[optB88-vdW//rev-vdW-DF2] the reaction CCHCHCHCC* → CCHCHCHC* + C* on Rh(111) (remark: not checked against measurements): reaction energy (each species adsorbed separately) = -0.29 eV
[r2SCAN+rVV10] one Ar atom on free-standing graphene with a divacancy whose 4 rim atoms are replaced by O, permeation TS: largest displacement of an atom of the sheet = 1.04 Å, deformation energy of the sheet = 3.14 eV, net spin moment = 0.00 μB
[r2SCAN + a Boltzmann size-effect model] V3PN [Cmcm], (101) top surface, current in that plane and perpendicular to [10-1], single crystal with fully diffuse surfaces (remark: not checked against measurements; its bulk resistivity comes from a calculation that missed its lab check; the mean free path is too short for Boltzmann transport to be reliable): thin-film resistivity at 295 K (5 nm thick) = 116 μΩ cm, thin-film resistivity at 295 K (10 nm thick) = 104 μΩ cm, thin-film resistivity at 295 K (20 nm thick) = 98.9 μΩ cm
[HSE06-D3(BJ)//r2SCAN+rVV10] otherwise H-covered GaN(0001), reaction NH3(g) + CH3* → NH2* + CH4(g) (exchange with a surface group; the molecule's H atom bonds to the surface group's C atom, and the rest of the molecule stays on the surface) at a surface Ga atom, H on three top atoms in four, a neighbouring Ga bears H, 1.05 nm² cell (remark: not checked against measurements; includes a rearrangement after desorption): desorption energy of the gaseous product = -0.05 eV
[RPBE] fcc copper, substitutional germanium (GeCu) (remark: the same calculation in PBEsol missed its lab check): isotropic principal value of the elastic dipole (positive if it expands the crystal) = 2.9 eV
[harmonic transition-state theory on r2SCAN+rVV10//rev-vdW-DF2] dissociation of adsorbed CH3CHCH2 into adsorbed CH2CHCH2 and H on Ru(0001) (remark: the same calculation in rev-vdW-DF2 missed its lab check on barriers): log10 of the forward rate constant in s⁻¹ (200 °C) = 10.0, log10 of the forward rate constant in s⁻¹ (300 °C) = 10.5, log10 of the forward rate constant in s⁻¹ (400 °C) = 10.9, log10 of the backward rate constant in s⁻¹ (300 °C, per site at unit coverages) = 5.6, log10 of the reaction probability per collision from the gas (300 °C) = 0.0
[ωB97M-V/SMD//B3LYP-D4] the first transition state in the aqueous cleavage of the Si-Si bond of SiH(OSiH3)2-SiH3 (a cluster model of silicon's native oxide) by water, 3 further explicit waters, in pure water, associative path; at this point: Si-O forms and 2 H transfers: Si-Si Wiberg bond order (bond to the leaving group) = 0.90, intrinsic atomic orbital charge on the central Si = 1.22 e, intrinsic atomic orbital charge on the leaving Si = 0.29 e, Si-O Wiberg bond order (forming bond) = 0.51
[ωB97M-V//ωB97X-D3(BJ)] gaseous WSCl3, name: trichlorosulfidotungsten: W 5d share of the orbital emptied by vertical ionization = 62 %, Cl 3p share of the orbital emptied by vertical ionization = 28 %, S 3p share of the orbital emptied by vertical ionization = 7 %, share of the orbital emptied by vertical ionization that lies outside the free atoms' occupied shells = 4 %, root-mean-square radius of the orbital emptied by vertical ionization = 1.7 Å